First-principles data

Q: What does LDA give for Sr2RhAl in R3m?
A: The elastic Debye temperature θD is 125.5 K.

Q: What does PBEsol give for tetragonal LuNbO4 in I41/amd?
A: The elastic Debye temperature θD is 336.9 K.

Q: What does HSE06 give for orthorhombic C4Nb3 in Immm?
A: The elastic Debye temperature θD is 640.4 K.

Q: What does PET-OMat-S (machine-learned potential) give for orthorhombic AlAs8B3Ga4 in Pmm2?
A: The elastic Debye temperature θD is 389.1 K.

Q: What does PBEsol give for orthorhombic Na2Se in Cmcm (keeping the Ag2Se lattice)?
A: The elastic Debye temperature θD is 212.3 K.

Task: estimate the PBEsol result for TiNbRh6Ga4 in Cmmm.
Answer: elastic Debye temperature θD 415.5 K

Task: estimate the rVV10 result for Cu2Te in P21/c.
Answer: elastic Debye temperature θD 215.5 K
In experiments on Cu2Te (hexagonal, P6/mmm), the Debye temperature is 220 K.

Task: estimate the r2SCAN result for tetragonal AlAu2Ti2Tl in P-4m2.
Answer: elastic Debye temperature θD 268.7 K

Task: estimate the MACE-MPA-0 (machine-learned potential) result for GaBiSe2 in C2/c.
Answer: elastic Debye temperature θD 150.1 K

Q: What does r2SCAN give for tetragonal In2Se4Zn in P-42m?
A: The elastic Debye temperature θD is 221.6 K.

Task: estimate the PBEsol result for tetragonal FeIr2Mo in P4/mmm.
Answer: elastic Debye temperature θD 497.1 K

Q: What does PBEsol give for orthorhombic Ga3TiV2 in Cmmm?
A: The elastic Debye temperature θD is 455.7 K.